Computed values

Pb3Si5 (space group C222) | LAK | density of states within about 0.2 eV of the Fermi level: 0.424 states/eV per atom
Fe3Pd2 (space group P4/mmm) | PBE | density of states within about 0.2 eV of the Fermi level: 0.754 states/eV per atom | spin polarisation near the Fermi level: -55.82 % | largest spin moment on one atom: 2.989 μB
Ru3Al (space group Fm-3m), at the lattice parameters of Cu3Al | PBE+SOC | density of states within about 0.2 eV of the Fermi level: 0.958 states/eV per atom | mean Fermi velocity: 2.071 10⁵ m/s
Li2PbNSb (space group P4/mmm) | r²SCAN+D3(BJ) | density of states within about 0.2 eV of the Fermi level: 0.618 states/eV per atom
Hg2SnS2Te (space group Imm2) | LAK | density of states within about 0.2 eV of the Fermi level: 0.293 states/eV per atom
W3Cr5 (space group Cmm2) | PBEsol | density of states within about 0.2 eV of the Fermi level: 0.704 states/eV per atom
Pt3Cd3Ga2 (space group Pm) | SCAN | density of states within about 0.2 eV of the Fermi level: 0.401 states/eV per atom
NbZr2O6 (space group P-3m1) | r2SCAN | density of states within about 0.2 eV of the Fermi level: 0.667 states/eV per atom
LuIn2Ga (space group P4/mmm) | RPBE | density of states within about 0.2 eV of the Fermi level: 0.402 states/eV per atom | mean Fermi velocity: 7.694 10⁵ m/s
RuCo (space group P3m1) | PW91 | density of states within about 0.2 eV of the Fermi level: 1.018 states/eV per atom | spin polarisation near the Fermi level: -11.35 % | largest spin moment on one atom: 1.451 μB
WSnTe4 (space group P3m1) | rev-vdW-DF2 | density of states within about 0.2 eV of the Fermi level: 0.646 states/eV per atom
Sn2GeSi7 (space group R3m), under biaxial strain of +3% in the (0001) plane, other dimensions fixed | r2SCAN | density of states within about 0.2 eV of the Fermi level: 0.026 states/eV per atom | energy relative to the unstrained cell: 22.98 meV/atom | mean in-plane stress, positive in tension: 5.050 GPa
AgInAu2Sn (space group P3m1) | PBE | density of states within about 0.2 eV of the Fermi level: 0.350 states/eV per atom
LaPbAlNbO6 (space group F-43m), under biaxial strain of +2% in the (111) plane, other dimensions fixed | vdW-DF-cx | density of states within about 0.2 eV of the Fermi level: 0.516 states/eV per atom
Cd2SSe (space group P4/mmm), P4/mmm before relaxation | TPSS (remark: doubtful) | density of states within about 0.2 eV of the Fermi level: 0.054 states/eV per atom
Sc3CoC4 (space group Immm), -2% uniaxial strain along [100] | r2SCAN | density of states within about 0.2 eV of the Fermi level: 0.351 states/eV per atom | energy relative to the unstrained cell: 3.859 meV/atom | uniaxial stress, positive in tension: -5.334 GPa
ZrMoN2 (space group P-3m1) | PBEsol (remark: doubtful) | density of states within about 0.2 eV of the Fermi level: 0.322 states/eV per atom | mean Fermi velocity: 3.482 10⁵ m/s
Nb2CN (space group R-3m), uniaxially strained by +0.8% along [0001] | PBEsol | density of states within about 0.2 eV of the Fermi level: 0.317 states/eV per atom | mean Fermi velocity: 7.188 10⁵ m/s | energy relative to the unstrained cell: 0.877 meV/atom | uniaxial stress, positive in tension: 3.193 GPa
Si3NbC4 (space group Cmmm) | LDA | density of states within about 0.2 eV of the Fermi level: 0.220 states/eV per atom
FeCo2Pd5 (space group Pm) | PW91 | density of states within about 0.2 eV of the Fermi level: 0.904 states/eV per atom | spin polarisation near the Fermi level: -66.48 % | largest spin moment on one atom: 2.965 μB
IrTe2 (space group C2/m), +1% biaxial strain in the (001) plane | PBEsol | density of states within about 0.2 eV of the Fermi level: 0.194 states/eV per atom | energy relative to the unstrained cell: 2.872 meV/atom | mean in-plane stress, positive in tension: 1.958 GPa
1T-platinum ditelluride | PBEsol | density of states within about 0.2 eV of the Fermi level: 0.419 states/eV per atom | mean Fermi velocity: 5.926 10⁵ m/s
LaMnZn2 (space group P4/mmm), uniaxially strained by -1% along [100] | PBE | density of states within about 0.2 eV of the Fermi level: 0.767 states/eV per atom | spin polarisation near the Fermi level: -8.82 % | largest spin moment on one atom: 3.344 μB
K2OsCl4Br2 (space group Imm2) | PBE | density of states within about 0.2 eV of the Fermi level: 0.546 states/eV per atom | spin polarisation near the Fermi level: -99.59 % | largest spin moment on one atom: 1.313 μB
fluorite-type CoSi2 (space group Fm-3m), +1.6% biaxial strain in the (001) plane | r2SCAN | density of states within about 0.2 eV of the Fermi level: 0.327 states/eV per atom | mean Fermi velocity: 7.788 10⁵ m/s
BaTi2Sb2S (space group P4/mmm), +1.6% uniaxial strain along [001] | PBEsol | density of states within about 0.2 eV of the Fermi level: 0.955 states/eV per atom | spin polarisation near the Fermi level: 28.18 % | largest spin moment on one atom: 0.492 μB | energy relative to the unstrained cell: 1.431 meV/atom | uniaxial stress, positive in tension: 1.064 GPa
In2GaAlSb4 (space group P3m1), biaxial ε_∥ = -3.6%, (11-20) plane | PBE+D3(BJ) | density of states within about 0.2 eV of the Fermi level: 0.035 states/eV per atom | energy relative to the unstrained cell: 22.93 meV/atom | mean in-plane stress, positive in tension: -2.998 GPa
TiTa2W3 (space group P2/m), under biaxial strain of +2.4% in the (100) plane, other dimensions fixed | LAK | density of states within about 0.2 eV of the Fermi level: 0.855 states/eV per atom
MnFeNi6 (space group P4/mmm) | MS2 | density of states within about 0.2 eV of the Fermi level: 0.411 states/eV per atom | spin polarisation near the Fermi level: -22.97 % | largest spin moment on one atom: 3.531 μB
hexagonal close-packed silver, biaxial ε_∥ = -2%, (0001) plane | LDA | density of states within about 0.2 eV of the Fermi level: 0.286 states/eV per atom | mean Fermi velocity: 13.16 10⁵ m/s | mean in-plane stress, positive in tension: -5.151 GPa
Ta3Hf2ZrSb2 (space group Pm) | PBE | density of states within about 0.2 eV of the Fermi level: 1.087 states/eV per atom
Mn3AlC (space group Pm-3m) | r²SCAN+rVV10 | density of states within about 0.2 eV of the Fermi level: 0.528 states/eV per atom | spin polarisation near the Fermi level: -36.63 % | largest spin moment on one atom: 3.251 μB [measured: ordered moment 1.25 μB (perovskite type, for Mn)]